Task: estimate the r2SCAN+rVV10 result for Sr2HgF6 in P-62m.
Answer: crystal density 6.61 g/cm3 and crystal binding energy relative to isolated atoms 4.49 eV/atom

Q: What does r²SCAN give for Zn2GaHf2N5 in R3m?
A: The crystal density is 8.74 g/cm3, the energy relative to competing phases is 7 meV/atom and the crystal binding energy relative to isolated atoms is 5.31 eV/atom.